Bi2Cu3La3Sb2 [I213], temperature: 300, bands: hse06, carriers: holes, doping: 19 by strained cells' levels (r2SCAN, without spin-orbit coupling) => hole deformation potential Ξ_h 1.4 eV
mercury indium selenide [P-42m], temperature: 600, bands: hse06, carriers: holes, doping: 19 by strained cells' levels (r2SCAN, without spin-orbit coupling) => hole deformation potential Ξ_h 1.4 eV